Computed values

formula, symmetry, system, method, remark, result, experiment
VCo2Si3, R3m, -, SevenNet-0 (machine-learned potential), -, volume per atom 13 Å³/atom, -
MoPtPd, Imm2, -, PBEsol+DMFT, -, calculated bandgap 0.0 eV, -
Mg4RhAu2Ag, R-3m, -, BLYP, -, calculated bandgap 0.0 eV, -
ordered Hf2CrZn0.5Cd0.5, Pmmm, 1 + 1 superlattice, DFT (r2SCAN), -, D(E) averaged from about 0.4 eV below to about 0.4 eV above EF 0.940 states/eV per atom, -
IrCo2Ni2, P4/n, 2 + 2 superlattice, DFT-PBEsol, -, volume per atom 11 Å³/atom, -
Ni2SnSb, Amm2, -, DFT-PBEsol, -, heat of formation -0.2 eV atom⁻¹, -
LaCePt8, P4/mmm, 1 + 1 superlattice, DFT (r2SCAN), -, calculated bandgap 0.0 eV, -
ordered Ba0.5Sr0.5NiZnSi2, C222, -, PET-OMat-S (machine-learned potential), -, volume per atom 18 Å³/atom, -
LiIn2AsS2, I-4m2, -, DFT-PBEsol, -, heat of formation -0.7 eV atom⁻¹, -
Ge2STe, Pm, -, r2SCAN+rVV10, -, heat of formation -0.1 eV atom⁻¹, -
SbGaSe2Te, R3m, -, rev-vdW-DF2, doubtful: the gap is so narrow that the bands may be inverted, directional harmonic mean hole mass ⟨1/mh*⟩⁻¹ 0.421 m_0, -
NbPd, P4/nmm, -, HSE12+SOC, -, D(E) averaged from about 0.4 eV below to about 0.4 eV above EF 0.527 states/eV per atom, -
CrB-type vanadium monoboride, -, -, r2SCAN+rVV10, doubtful: it includes the strain energy of another functional's geometry, heat of formation -0.9 eV atom⁻¹, "formation enthalpy = -138.49 kJ/mol, or -0.71768 eV/atom (298 K)"
AgCuAuI4, I-4, -, DFT (r2SCAN), -, volume per atom 34 Å³/atom, -
chalcopyrite CuBSe2, I-42d, -, hybrid DFT (HSE06), -, volume per atom 17 Å³/atom, -
BaPt2CuAgAu, Cccm, 1 + 1 superlattice, DFT-PBEsol, -, heat of formation -0.3 eV atom⁻¹, -